rev-vdW-DF2 run on reaction Ru(C6H6)(chd)* → Ru(cyclo[CCHCHCHCHCH])(chd)* + H* on Ru(0001) precovered with 3.8 CO per nm², 1.59 nm² cell, chd: 1,3-cyclohexadiene (remark: this method missed its lab check on clean surfaces' barriers; the clean surface's cell may differ in width) finished: ΔETS relative to the clean surface (gas-phase reference for both) = -0.04 eV